At the r²SCAN+D3(BJ)-ATM level, an antimony atom occupying a sulfur lattice site (SbS) (next to 1 As and 3 Bi) in Bi3AsS6 [No. 36] (1 out of 24) shows a substitution energy E_sub of 1.88 eV.

According to DFT-PBEsol, a tungsten atom occupying a scandium lattice site (WSc) in Mg6LaSc [No. 123] (1 out of 4) has a substitution energy E_sub of 3.29 eV.

According to DFT-PBEsol, a cobalt atom occupying a copper lattice site (CoCu) in AuCu3 [No. 194] (1 out of 18) has a substitution energy E_sub of 0.76 eV.

According to optB88-vdW, an iodine atom occupying a tellurium lattice site (ITe) (site 2 of 5) in ordered PtS0.75Te1.25 [No. 156] (1 out of 20) (remark: doubtful: it includes the strain energy of another functional's geometry) has a substitution energy E_sub of 0.28 eV.

According to hybrid DFT (HSE06), a vanadium atom occupying a gallium lattice site in Ga2Te5 [No. 87] (1 out of 8) has a substitution energy E_sub of -0.08 eV.

According to DFT-PBEsol, an aluminum atom occupying a magnesium lattice site (AlMg) in Ca5Mg [No. 187] (1 out of 4) has a substitution energy E_sub of -0.23 eV.

At the hybrid DFT (HSE06) level, a phosphorus atom occupying an oxygen lattice site (PO) (site 1 of 3) in Ga2Al3O8 [No. 12] (1 out of 16) shows a substitution energy E_sub of 2.93 eV.

According to DFT (r2SCAN), a sodium atom occupying a niobium lattice site (NaNb) in cubic double perovskite Sr2AlNbO6 (1 out of 4) has a substitution energy E_sub of 13.67 eV.

At the r²SCAN+D3(BJ)-ATM level, a phosphorus atom occupying a sulfur lattice site (PS) (site 4 of 4) in TaW3S8 [No. 44] (1 out of 16) (remark: doubtful: it includes the strain energy of another functional's geometry) shows a substitution energy E_sub of 2.10 eV.

At the DFT (LDA) level, a hafnium atom occupying a titanium lattice site (HfTi) in cubic Laves phase TiCr2 (1 out of 8) shows a substitution energy E_sub of 0.15 eV.

According to DFT (r2SCAN), a boron atom occupying a carbon lattice site (BC) (next to 4 Si) in TiSi4C5 [No. 44] (1 out of 25) has a substitution energy E_sub of 2.38 eV.

According to DFT (r2SCAN), a magnesium atom occupying a lutetium lattice site (MgLu) in La2YLuO6 [No. 14] (1 out of 4) has a substitution energy E_sub of 5.10 eV.

According to hybrid DFT (HSE06), a boron atom occupying a germanium lattice site (BGe) (site 4 of 5) in ordered Sn0.1Ge0.9 [No. 8] (1 out of 27) has a substitution energy E_sub of 1.20 eV.

At the DFT (r2SCAN) level, an iron atom occupying a vanadium lattice site (Fe_V) (9-fold site) in V3Al [No. 123] (1 out of 24) (remark: doubtful) shows a substitution energy E_sub of -0.99 eV.

According to DFT-PBEsol, a lead atom occupying a gallium lattice site (PbGa) in Hf2Mn3Ga [No. 194] (1 out of 6) has a substitution energy E_sub of 2.30 eV.

According to DFT (r2SCAN), a tungsten atom occupying a molybdenum lattice site (WMo) (14-fold site) in Mo3Cr [No. 123] (1 out of 24) has a substitution energy E_sub of -0.03 eV.

According to PET-OMat-S (machine-learned potential), an arsenic atom occupying a phosphorus lattice site (AsP) in skutterudite IrP3 (1 out of 24) has a substitution energy E_sub of 0.55 eV.

At the r²SCAN+SOC level, a tin atom occupying an arsenic lattice site (SnAs) (site 3 of 4) in InAl2As2Sb [No. 156] (1 out of 12) (remark: doubtful: it includes the strain energy of another functional's geometry) shows a substitution energy E_sub of 1.81 eV.

At the hybrid DFT (HSE06) level, a calcium atom occupying an yttrium lattice site (CaY) (6-fold site) in YNi3Ga2 [No. 191] (1 out of 6) shows a substitution energy E_sub of 0.61 eV.

At the hybrid DFT (HSE06) level, an iridium atom occupying a niobium lattice site (IrNb) (site 1 of 3) in Nb5Si3 [No. 69] (1 out of 20) shows a substitution energy E_sub of 0.44 eV.

According to PET-OMat-S (machine-learned potential), a tin atom occupying a bismuth lattice site (SnBi) (site 2 of 2) in CaBi2ZrO6 [No. 146] (1 out of 8) has a substitution energy E_sub of 0.56 eV.

At the rev-vdW-DF2 level, an antimony atom occupying a selenium lattice site (SbSe) (site 1 of 3) in ordered MoSe0.75Te1.25 [No. 6] (1 out of 6) (remark: doubtful) shows a substitution energy E_sub of 1.65 eV.

According to DFT-PBEsol, a hafnium atom occupying a zirconium lattice site (HfZr) in ScZrRuFe [No. 216] (1 out of 8) has a substitution energy E_sub of -0.17 eV.

At the MACE-MPA-0 (machine-learned potential) level, Fe substituting for Cu in chalcopyrite CuAlS2 [I-42d] (1 in 8) shows a substitution energy E_sub of 1.03 eV.

According to DFT (r2SCAN), Ru substituting for Ir in Zr5Ir3 [P63/mcm] (1 in 12) has a substitution energy E_sub of 1.00 eV.

At the DFT (r2SCAN) level, a magnesium atom occupying a gold lattice site (MgAu) in Na3AuO2 [No. 136] (1 out of 8) shows a substitution energy E_sub of -0.80 eV.

At the r²SCAN+rVV10 level, an antimony atom occupying an iridium lattice site (SbIr) in Ti3IrO [No. 140] (1 out of 8) shows a substitution energy E_sub of 1.34 eV.

According to DFT (r2SCAN), an yttrium atom occupying a bismuth lattice site (YBi) in rhombohedral Bi2Se3 [No. 166] (1 out of 14) (remark: doubtful: it includes the strain energy of another functional's geometry) has a substitution energy E_sub of -4.30 eV.

According to r²SCAN+rVV10, a selenium atom occupying a sulfur lattice site (SeS) (site 8 of 8) in HfZr2TiS8 [No. 1] (1 out of 16) (remark: doubtful: it includes the strain energy of another functional's geometry) has a substitution energy E_sub of 0.51 eV.

According to DFT (r2SCAN), S substituting for O in delafossite CuInO2 [R-3m] (1 in 14) has a substitution energy E_sub of 2.41 eV.

According to MACE-MPA-0 (machine-learned potential), an iridium atom occupying a niobium lattice site (IrNb) in 2H-NbS2 [No. 194] (1 out of 8) (remark: doubtful: it includes the strain energy of another functional's geometry) has a substitution energy E_sub of 2.46 eV.

According to MACE-MPA-0 (machine-learned potential), a tin atom occupying a niobium lattice site (SnNb) in CrNbCN [No. 160] (1 out of 7) has a substitution energy E_sub of 4.51 eV.